Computed values

At the binary-encounter-Bethe (BEB) theory on Hartree-Fock orbitals with an ωB97M-V threshold level, gaseous AlH(SH) (name: hydrido(sulfanyl)aluminium) (remark: this method missed its lab check) shows a peak total electron-impact ionization cross section of 8.14 Å².
At the binary-encounter-Bethe (BEB) theory on Hartree-Fock orbitals with an ωB97M-V threshold level, gaseous GeMeCl (name: chloro(methyl)germanium) (remark: this method missed its lab check) shows a peak total electron-impact ionization cross section of 9.85 Å².
At the binary-encounter-Bethe (BEB) theory on Hartree-Fock orbitals with an ωB97M-V threshold level, gaseous InCl3(PH3) (name: trichloro(phosphine)indium) (remark: this method missed its lab check) shows a peak total electron-impact ionization cross section of 17.0 Å².
According to binary-encounter-Bethe (BEB) theory on G0W0 levels//ωB97X-D3(BJ), gaseous Ge2H4 (name: digermene) (remark: this method missed its lab check) has a peak total electron-impact ionization cross section of 10.1 Å².
According to binary-encounter-Bethe (BEB) theory on G0W0 levels//ωB97X-D3(BJ), gaseous Si(NH2)(OMe)2 (name: amidodimethoxosilicon) (remark: this method missed its lab check) has a peak total electron-impact ionization cross section of 15.5 Å².
According to binary-encounter-Bethe (BEB) theory on Hartree-Fock orbitals with an ωB97M-V threshold, gaseous BiI (name: bismuth monoiodide) (remark: this method missed its lab check) has a peak total electron-impact ionization cross section of 11.1 Å².
According to binary-encounter-Bethe (BEB) theory on Hartree-Fock orbitals with an ωB97M-V threshold, gaseous InMe(OSiMe3) (name: methyl(trimethylsiloxo)indium) (remark: this method missed its lab check) has a peak total electron-impact ionization cross section of 20.2 Å².
According to binary-encounter-Bethe (BEB) theory on G0W0 levels//ωB97X-D3(BJ), gaseous Cu(acac)2 (name: bis(acetylacetonato)copper) (remark: not checked against measurements) has a peak total electron-impact ionization cross section of 34.5 Å² and an electron energy at the peak of the ionization cross section of 85 eV.